Within r2SCAN+rVV10//rev-vdW-DF2, the surface step SiCl3OC(CH3)(CHC(CH3)(O))* → SiCl2OC(CH3)(CHC(CH3)(O))* + Cl* on the Ni/Si-terminated NiSi(111) surface (remark: the same calculation in rev-vdW-DF2 missed its lab check; a lower, chelated state may have been missed; the saddle is mainly another motion than the bond's breaking) is found to have a forward barrier Ea,fwd, referenced to the adsorbed reactant of 0.91 eV.
Within rev-vdW-DF2, the elementary step SiH3CH3* + * → CH3* + SiH3* on tetragonal MoSi2(112) with Si termination (remark: this method missed its lab check; the surface itself rearranges) is found to have a forward barrier Ea,fwd, referenced to the adsorbed reactant of 1.24 eV and an apparent activation energy relative to the gas-phase reactant of 0.93 eV.
the loss of one H atom from adsorbed CH2NH to the Ru(10-11) surface, leaving CH2N* and H* was studied in rev-vdW-DF2 (remark: this method missed its lab check), where its forward barrier Ea,fwd, referenced to the adsorbed reactant equals 1.12 eV and its apparent activation energy relative to the gas-phase reactant equals -1.32 eV.
Within optB88-vdW//rev-vdW-DF2, Mo(NH)(OH)* dissociation to MoO(NH)* and H* on the Mo/N termination of β-Mo2N(001) (remark: the same calculation in rev-vdW-DF2 missed its lab check) is found to have a forward barrier Ea,fwd, referenced to the adsorbed reactant of 0.93 eV.
cyclo[CCCHCHCH](ads) → CHCHCHCC(ads) on the Al-terminated (100) surface of RuAl was studied in optB88-vdW//rev-vdW-DF2 (remark: the same calculation in rev-vdW-DF2 missed its lab check), where its forward barrier Ea,fwd, referenced to the adsorbed reactant equals 1.77 eV.
Within rev-vdW-DF2, the reaction SiH4* → SiH3* + H* on Ru/Si-terminated CsCl-type RuSi(110) (remark: this method missed its lab check; it probably has a faster way to split) is found to have a forward barrier Ea,fwd, referenced to the adsorbed reactant of 0.35 eV and an apparent activation energy relative to the gas-phase reactant of -1.21 eV.
Within RPBE//rev-vdW-DF2, the splitting of adsorbed CH3C into adsorbed CH2C and one hydrogen adatom on the silicon-terminated (210) face of HfSi (axis lengths b < c < a) is found to have a forward barrier Ea,fwd, referenced to the adsorbed reactant of 0.65 eV.
Within RPBE//rev-vdW-DF2, the reaction CH3CH(O)CH2NCH* → CH3CH(O)CH2NC* + H* on Ni-terminated δ-Ni2Si(100) (axes b < a < c) is found to have a forward barrier Ea,fwd, referenced to the adsorbed reactant of 1.05 eV.
the reaction Ta((CH3)3CN)(N(CH3)2)2N* → Ta((CH3)3CN)(N(CH3)2)N* + N(CH3)2* on N-terminated ε-TaN(10-11) was studied in RPBE//rev-vdW-DF2, where its forward barrier Ea,fwd, referenced to the adsorbed reactant equals 0.84 eV.
Within RPBE//rev-vdW-DF2, CH2* dissociation to CH* and H* on C54-phase TiSi2(131) with mixed Si/Ti termination (indexed with a < b < c) is found to have a forward barrier Ea,fwd, referenced to the adsorbed reactant of 0.82 eV.
the reaction Mo((CH3)3CN)2Cl2* → Mo((CH3)3CN)Cl2* + (CH3)3CN* on Mo(110) was studied in optB88-vdW//rev-vdW-DF2 (remark: the same calculation in rev-vdW-DF2 missed its lab check; the barrier may be far too high, as the path may not begin at the reactant's lowest pose; it probably has a faster way to split; further bonds break past the saddle), where its forward barrier Ea,fwd, referenced to the adsorbed reactant equals 0.45 eV and its apparent activation energy relative to the gas-phase reactant equals -5.09 eV.
the loss of one H atom from adsorbed CHCHCHCCHCO to the Ir(111) surface, leaving CCHCHCCHCO* and H* was studied in RPBE//rev-vdW-DF2, where its forward barrier Ea,fwd, referenced to the adsorbed reactant equals 0.37 eV.
the reaction Hf(N(CH3)2)* → Hf* + N(CH3)2* on Hf/N-terminated HfN(100) was studied in RPBE//rev-vdW-DF2 (remark: the program warned about an electronic state), where its forward barrier Ea,fwd, referenced to the adsorbed reactant equals 1.16 eV.
the reaction Rh(CH2CHCHCH2)(Cp)* → Rh(CH2CHCCH2)(Cp)* + H* on Rh(211) precovered with 11.2 H per nm² (supercell area of 1.78 nm²) was studied in rev-vdW-DF2 (remark: this method missed its lab check on clean surfaces' barriers), where its forward barrier Ea,fwd, referenced to the adsorbed reactant equals 0.56 eV and its apparent activation energy relative to the gas-phase reactant equals -2.28 eV.
H atom transfer from adsorbed SiH2I2 to the Si-terminated CoSi2(111) surface, leaving SiHI2* was studied in optB88-vdW//rev-vdW-DF2 (remark: the same calculation in rev-vdW-DF2 missed its lab check; the saddle is mainly another motion than the bond's breaking), where its forward barrier Ea,fwd, referenced to the adsorbed reactant equals 0.37 eV and its apparent activation energy relative to the gas-phase reactant equals -0.26 eV.
Within RPBE//rev-vdW-DF2, the reaction Al(CH3CH(CH2)CH3)(acac)* → Al(CH3CH(CH2)CH3)* + acac* on Al/Co-terminated CoAl(110) (acac: acetylacetonate) (remark: the program warned about an electronic state; the saddle has no imaginary mode on a rigid slab; DFT didn't follow the whole path) is found to have a forward barrier Ea,fwd, referenced to the adsorbed reactant of 0.85 eV.
Within RPBE//rev-vdW-DF2, the reaction Zn(C2H5)* → Zn* + C2H5* on Cu(111) is found to have a forward barrier Ea,fwd, referenced to the adsorbed reactant of 1.33 eV.
Within RPBE//rev-vdW-DF2, *CH2C → *CHC + *H on the Al/Sc-terminated Al3Sc(111) facet is found to have a forward barrier Ea,fwd, referenced to the adsorbed reactant of 1.13 eV.
the reaction CH2NH2* → CH2NH* + H* on W(110) was studied in rev-vdW-DF2 (remark: this method missed its lab check), where its forward barrier Ea,fwd, referenced to the adsorbed reactant equals 0.94 eV.
Within rev-vdW-DF2, the reaction Rh(acac)2* → Rh(CH3C(O)CC(CH3)O)(acac)* + H* on Al/Rh-terminated RhAl(110) (acac: acetylacetonate) (remark: this method missed its lab check; the barrier may be far too high, as the path may not begin at the reactant's lowest pose) is found to have a forward barrier Ea,fwd, referenced to the adsorbed reactant of 0.91 eV.
the reaction Ti(CH3NCH2)(N(CH3)2)* → Ti(N(CH3)2)* + CH3NCH2* on N/Ti-terminated TiN(100) was studied in RPBE//rev-vdW-DF2, where its forward barrier Ea,fwd, referenced to the adsorbed reactant equals 2.06 eV.